Computed values

r2SCAN meta-GGA predicts that CuScSe2 (space group P21/c) has an average electron effective mass of 1.00 mₑ.

r2SCAN meta-GGA predicts that AmP3O9 (space group C2221) has a hole mass parallel to the c-axis of 34 mₑ and a b-axis hole effective mass of 49 mₑ.

r2SCAN meta-GGA gives GaV4N2S (space group P-6m2) a largest magnetic moment from the spin density integrated over an atomic sphere of 1.24 Bohr magnetons and a stabilization energy of the best altermagnetic state over the best competing magnetic state of -5.1 meV per magnetic atom.

r²SCAN+rVV10 gives tetragonal Ba-Mg-Au-Bi compound Ba2MgAu3Bi4 (space group No. 115) a n(Bi 6p) per atom summed over filled states of 4.0 and an occupied Bi 6p band centre relative to EF of -3.08 eV.

r2SCAN meta-GGA gives tetragonal vanadium nickel germanide VNi9Ge2 (space group No. 123) a distance between nearest nickel atoms of 2.46 Å, a minimum vanadium–nickel bond distance d_min of 2.46 Å and a minimum nickel–germanium bond distance d_min of 2.48 Å.

r2SCAN meta-GGA predicts that CaAg3Al (space group P63/mmc) has a ρ × λ (worst axis) of 20.6 ×10⁻¹⁶ Ω m².

r2SCAN meta-GGA predicts that tetragonal Ti-Co-Cu compound Ti2CoCu (space group No. 123) has a Js of 0.008 T and a spin polarization at the Fermi level of 34 %.

r²SCAN+U gives triclinic strontium silver copper fluoride Sr2AgCuF8 (space group No. 2) an electric field gradient Vzz at Ag of -9.48 ×10²¹ V/m², a quadrupole asymmetry parameter for silver of 0.42, an electric field gradient Vzz at Sr of 0.77 ×10²¹ V/m², a quadrupole asymmetry parameter for strontium of 0.68, a magnitude of CQ(Sr) of 5.65 MHz and a max. NQR freq. (Sr) of 0.906 MHz.

r2SCAN meta-GGA predicts that HfZr2AuN (space group P4/mmm) has a ρ × λ (worst axis) of 15.7 ×10⁻¹⁶ Ω m².

r2SCAN meta-GGA predicts that orthorhombic Ag-Zn-Al compound Ag5Zn2Al (space group No. 55) has a ρ × λ (worst axis) of 11.6 ×10⁻¹⁶ Ω m².

r²SCAN+rVV10 gives trigonal rubidium potassium iridium chloride Rb2KIrCl6 (space group No. 164) a cell volume per atom of 31.5 Å^3/atom.

r2SCAN meta-GGA predicts that orthorhombic scandium hafnium nitride ScHf2N2 (space group No. 71) has a λ_dip (reflectance) of 580 nm and a reflectance R(λ_dip) of 40 %.

r2SCAN meta-GGA predicts that rhombohedral Au-Zn-Al-Sn compound Au4Zn2AlSn (space group No. 166) has an interband imaginary permittivity ε″ at 3 eV of 6.2 and an interband imaginary permittivity ε″ at 5 eV of 3.8.

r2SCAN meta-GGA predicts that hexagonal Y-Au-Al compound Y3Au2Al3 (space group No. 189) has a mean Bader atomic volume of yttrium of 15.9 Å^3, a mean Bader atomic volume of gold of 30.2 Å^3 and a mean Bader atomic volume of aluminum of 23.8 Å^3.

r²SCAN+U+rVV10 predicts that monoclinic (H3O)2LiTiF6 (space group No. 12) has an average electron effective mass of 47.00 mₑ.

r2SCAN meta-GGA gives monoclinic Hf2TiNi3PdAs4 (space group No. 6) a ΔEf of -0.78 eV atom⁻¹.

r2SCAN meta-GGA gives YNiAuSi2 (space group I-4m2) a CIE 1976 lightness of 71, a colour parameter a* of 3, a color parameter b* of -3 and a chroma in the CIE L*a*b* colour space of 4.

r2SCAN meta-GGA predicts that orthorhombic rubidium lead fluoride RbPb2F5 (space group No. 71) has a minimum lead–fluorine bond distance d_min of 2.29 Å and a minimum rubidium–fluorine bond distance d_min of 3.06 Å.

r²SCAN+rVV10 predicts that C12H15NO5 (space group P21) has a Bader partial charge averaged over C sites of 0.42 e, a Bader partial charge averaged over H sites of 0.14 e, a Bader partial charge averaged over O sites of -1.16 e and a Bader partial charge averaged over N sites of -1.33 e.

r²SCAN+rVV10 predicts that TaRuSe4 (space group Pmn21) has a mean Bader atomic volume of ruthenium of 14.7 Å^3, a mean Bader atomic volume of tantalum of 12.8 Å^3 and a mean Bader atomic volume of selenium of 25.4 Å^3.

r2SCAN meta-GGA predicts that kyawthuite (BiSbO4) (space group C2/c) has an average electron effective mass of 0.59 mₑ.

r2SCAN meta-GGA predicts that rhombohedral Sr-Ni-Cu compound Sr2Ni2Cu15 (space group No. 166) has a CIE 1976 lightness of 83, a colour parameter a* of 0.00, a color parameter b* of 4 and a chroma in the CIE L*a*b* colour space of 4.

r2SCAN meta-GGA gives orthorhombic lanthanum platinum antimonide La3Pt4Sb4 (space group No. 71) a N(EF) including spin-orbit coupling of 0.31 per eV per atom.

r2SCAN meta-GGA predicts that hexagonal Y-Ni-Pt-In compound Y3NiPt2In3 (space group No. 189) has a spectral reflectance R(λ) at 450 nm of 49 %, a spectral reflectance R(λ) at 550 nm of 56 %, a spectral reflectance R(λ) at 633 nm of 49 % and a spectral reflectance R(λ) at 650 nm of 47 %.